Computed values

## vanadium molybdenum cobalt silicide (VMoCo$_2$Si$_2$) [Pmn2$_1$, No. 31], biaxially strained by +0.75% in the (001) plane
PET-MAD-S 1.6 (machine-learned potential) results
cell volume per atom: 12.2 Å3/atom

## ordered In$_{0.5}$Sc$_{0.25}$Al$_{0.25}$N [I$\bar{4}$, No. 82], keeping the In$_2$GaAlN$_4$ lattice
hybrid DFT (HSE06) results
theoretical minimum direct energy gap: 3.259 eV